DFT results

When a Zn atom (neighbours O at 1.91, 1.97, 1.97 and 2.07 Å; nearest metal In at 2.93 Å; 2.52 Å from the defect) at interstitial H (charge +1; as a hydroxyl; nearest metals Zn at 2.5 Å, Ga at 2.7 Å, In at 2.8 Å, Zn at 2.9 Å and Zn at 3.0 Å) in low-density amorphous InGaZnO$_{4}$ (5.53 g/cm³) is calculated with DFT (r2SCAN) (remark: not checked against measurements; a learned potential made the glass; without the cell's charged background, about 0.2 eV higher per unit of positive charge; with the core hole its sign may differ), the initial-state Zn 1s core-level shift (CLS) from the mean Zn binding energy in the defect-free film is 0.41 eV and the change in the atom's initial-state Zn 1s binding energy on introducing the defect is 0.43 eV. When a Zn atom (bonded to 5 O; 3.64 Å from the defect) at an O vacancy holding one H (charge -1; as H on metal; the missing O was bonded to 4 Zn; nearest metals Zn at 1.9 Å, Zn at 2.1 Å, Zn at 2.1 Å, Zn at 2.8 Å and Zn at 3.0 Å) in In-Ga-Zn oxide (amorphous, 1:1:4 metal atomic ratio) is calculated with DFT (r2SCAN) (remark: not checked against measurements; a learned potential made the glass; it may ionize in a larger cell; metals trap two of the electrons, and in HSE06 such forms are almost never as stable as charge +1; without the cell's charged background, about 0.2 eV higher per unit of positive charge; with the core hole its sign may differ), the initial-state Zn 1s core-level shift (CLS) from the mean Zn binding energy in the defect-free film is 0.23 eV and the change in the atom's initial-state Zn 1s binding energy on introducing the defect is 0.05 eV. When a Zn atom (bonded to 5 O; 3.10 Å from the defect) at an O vacancy (charge +2; the missing O was bonded to 1 In, 1 Ga and 1 Zn; nearest metals Zn at 2.4 Å, In at 2.5 Å, Ga at 2.8 Å, Zn at 3.1 Å and Zn at 3.3 Å) in amorphous In-Ga-Zn oxide (In:Ga:Zn = 1:3:2) is calculated with DFT (r2SCAN) (remark: not checked against measurements; a learned potential made the glass; without the cell's charged background, about 0.2 eV higher per unit of positive charge; with the core hole its sign may differ), the initial-state Zn 1s core-level shift (CLS) from the mean Zn binding energy in the defect-free film is -0.08 eV and the change in the atom's initial-state Zn 1s binding energy on introducing the defect is -0.02 eV. When a Zn atom (bonded to 4 O; 3.37 Å from the defect) at interstitial H (charge -1; as H on metal; nearest metals Zn at 1.7 Å, Zn at 1.7 Å, Zn at 2.6 Å, Ga at 2.6 Å and Zn at 3.4 Å) in amorphous Ga-Zn oxide (Ga:Zn = 1:2) is calculated with DFT (r2SCAN) (remark: not checked against measurements; a learned potential made the glass; usually not the lowest form at this charge; without the cell's charged background, about 0.2 eV higher per unit of positive charge; with the core hole its sign may differ), the initial-state Zn 1s core-level shift (CLS) from the mean Zn binding energy in the defect-free film is 0.07 eV and the change in the atom's initial-state Zn 1s binding energy on introducing the defect is 0.04 eV. We ran DFT (r2SCAN) on a Zn atom (bonded to 4 O; 3.95 Å from the defect) at interstitial H (charge +1; as a hydroxyl; nearest metals Zn at 2.3 Å, In at 2.6 Å, In at 2.8 Å, Ga at 2.8 Å and Zn at 3.3 Å) in In-Ga-Zn oxide (amorphous, 1:1:2 metal atomic ratio) (remark: not checked against measurements; a learned potential made the glass; without the cell's charged background, about 0.2 eV higher per unit of positive charge; with the core hole its sign may differ) and found that its initial-state Zn 1s core-level shift (CLS) from the mean Zn binding energy in the defect-free film is -0.28 eV and its change in the atom's initial-state Zn 1s binding energy on introducing the defect is 0.02 eV. When a Zn atom (bonded to 3 O; to 4 O without the defect; 2.41 Å from the defect) at an O vacancy holding one H (charge +1; as H on metal; the missing O was bonded to 1 In, 1 Ga and 2 Zn; nearest metals Ga at 1.8 Å, Zn at 2.0 Å, Zn at 2.4 Å, In at 2.6 Å and Zn at 3.5 Å) in In-Ga-Zn oxide (amorphous, 2:1:3 metal atomic ratio) is calculated with DFT (r2SCAN) (remark: not checked against measurements; a learned potential made the glass; without the cell's charged background, about 0.2 eV higher per unit of positive charge; with the core hole its sign may differ), the initial-state Zn 1s core-level shift (CLS) from the mean Zn binding energy in the defect-free film is 0.78 eV and the change in the atom's initial-state Zn 1s binding energy on introducing the defect is 0.81 eV. We ran DFT (r2SCAN) on a Zn atom (bonded to 3 O; to 4 O without the defect; 3.64 Å from the defect) at interstitial H (charge -1; as H on metal; nearest metals Zn at 1.7 Å, In at 2.0 Å, In at 2.8 Å, In at 3.0 Å and Zn at 3.1 Å) in amorphous In-Ga-Zn oxide (In:Ga:Zn = 5:1:6) (remark: not checked against measurements; a learned potential made the glass; usually not the lowest form at this charge; without the cell's charged background, about 0.2 eV higher per unit of positive charge; with the core hole its sign may differ) and found that its initial-state Zn 1s core-level shift (CLS) from the mean Zn binding energy in the defect-free film is 0.54 eV and its change in the atom's initial-state Zn 1s binding energy on introducing the defect is 0.22 eV. When a Zn atom (bonded to 4 O; 3.60 Å from the defect) at interstitial H (charge -1; as a hydroxyl; nearest metals Zn at 2.3 Å, Zn at 2.4 Å, Ga at 2.5 Å, In at 2.7 Å and In at 3.0 Å) in amorphous In-Ga-Zn oxide (In:Ga:Zn = 1:2:1) is calculated with DFT (r2SCAN) (remark: not checked against measurements; a learned potential made the glass; metals trap two of the electrons, and in HSE06 such forms are almost never as stable as charge +1; without the cell's charged background, about 0.2 eV higher per unit of positive charge; with the core hole its sign may differ), the initial-state Zn 1s core-level shift (CLS) from the mean Zn binding energy in the defect-free film is 0.35 eV and the change in the atom's initial-state Zn 1s binding energy on introducing the defect is -0.01 eV. We ran DFT (r2SCAN) on a Zn atom (neighbours O at 1.89, 1.94, 1.99 and 2.02 Å; nearest metal Ga at 3.05 Å; 3.98 Å from the defect) at an O vacancy (charge +2; the missing O was bonded to 3 In and 1 Zn; nearest metals Zn at 2.1 Å, In at 2.5 Å, In at 2.8 Å, In at 2.9 Å and Zn at 3.2 Å) in In-Ga-Zn oxide (amorphous, 5:1:3 metal atomic ratio) (remark: not checked against measurements; a learned potential made the glass; includes a lasting rearrangement of the glass; without the cell's charged background, about 0.2 eV higher per unit of positive charge; with the core hole its sign may differ) and found that its initial-state Zn 1s core-level shift (CLS) from the mean Zn binding energy in the defect-free film is -0.02 eV and its change in the atom's initial-state Zn 1s binding energy on introducing the defect is -0.32 eV. We ran DFT (r2SCAN) on a Zn atom (bonded to 4 O; 3.53 Å from the defect) at an O vacancy (charge 0; the missing O was bonded to 1 In and 3 Ga; nearest metals In at 1.8 Å, Ga at 2.0 Å, Ga at 2.3 Å, Ga at 2.3 Å and Zn at 3.5 Å) in amorphous In-Ga-Zn oxide (In:Ga:Zn = 2:3:1) (remark: not checked against measurements; a learned potential made the glass; with the core hole its sign may differ) and found that its initial-state Zn 1s core-level shift (CLS) from the mean Zn binding energy in the defect-free film is 0.24 eV and its change in the atom's initial-state Zn 1s binding energy on introducing the defect is 0.07 eV. We ran DFT (r2SCAN) on a Zn atom (bonded to 4 O; 3.66 Å from the defect) at an O vacancy (charge 0; the missing O was bonded to 2 Ga and 1 Zn; nearest metals Zn at 1.6 Å, Ga at 1.6 Å, Ga at 2.7 Å, Zn at 3.7 Å and Ga at 3.7 Å) in a-GaZnO (Ga:Zn = 1:1) (remark: not checked against measurements; a learned potential made the glass; with the core hole its sign may differ) and found that its initial-state Zn 1s core-level shift (CLS) from the mean Zn binding energy in the defect-free film is 0.23 eV and its change in the atom's initial-state Zn 1s binding energy on introducing the defect is 0.05 eV. We ran DFT (r2SCAN) on a Zn atom (bonded to 4 O; 2.42 Å from the defect) at interstitial H (charge +1; as a hydroxyl; nearest metals Zn at 2.4 Å, In at 2.7 Å, In at 2.7 Å, Zn at 2.8 Å and In at 2.9 Å) in a-InZnO (In:Zn = 2:1) (remark: not checked against measurements; a learned potential made the glass; includes a lasting rearrangement of the glass; without the cell's charged background, about 0.2 eV higher per unit of positive charge; with the core hole its sign may differ) and found that its initial-state Zn 1s core-level shift (CLS) from the mean Zn binding energy in the defect-free film is 0.00 eV and its change in the atom's initial-state Zn 1s binding energy on introducing the defect is -0.17 eV.